Simulation summary

r2SCAN with HSE06's shift predicts that a-GeAsSe (atomic ratio Ge:As:Se = 24:8:68) (remark: a learned potential made the glass) has a refractive index at 1550 nm of 2.465.
r2SCAN with HSE06's shift gives a-GeSeS (atomic ratio Ge:Se:S = 25:8:67) (remark: a learned potential made the glass) a refractive index at 1550 nm of 2.067.
r2SCAN with HSE06's shift gives a-GeTeSe (atomic ratio Ge:Te:Se = 38:29:33) (remark: a learned potential made the glass) a refractive index at 1550 nm of 3.404.
r2SCAN with HSE06's shift gives a-GeAsTeSe (atomic ratio Ge:As:Te:Se = 19:27:40:14) (remark: a learned potential made the glass) a refractive index at 1550 nm of 3.897.